When CaCuF5 (C2/c) is calculated with r2SCAN meta-GGA, the K_0 is 74 GPa.
We ran r2SCAN meta-GGA on NiIrZn (I4mm, tetragonal) and found that its PDOS(E_F) of nickel 3d orbitals per eV per atom of Ni is 0.85, its PDOS(E_F) of iridium 5d orbitals per eV per atom of Ir is 0.96 and its PDOS(E_F) of zinc 3d orbitals per eV per atom of Zn is 0.013.
When HfNbGe (Pnma, orthorhombic) is calculated with r2SCAN meta-GGA, the unsigned quadrupole coupling constant (QCC) of Nb is 19.1 MHz, the highest NQR transition frequency for Nb is 3.18 MHz, the electric field gradient (EFG) V_zz at germanium nuclei is -4.44 ×10²¹ V/m², the EFG asymmetry (Ge) is 0.64, the unsigned quadrupole coupling constant (QCC) of Ge is 21.0 MHz and the highest NQR transition frequency for Ge is 3.39 MHz.
When LiSrP3O9 (P-1) is calculated with r2SCAN shifted to the HSE06 gap, the long-wavelength refractive index is 1.59, the electronic dielectric constant is 2.53, the refractive index at 589 nm is 1.60, the Δn(λ → ∞) is 0.030, the Δn at 589 nm is 0.031 and the reciprocal dispersive power is 84.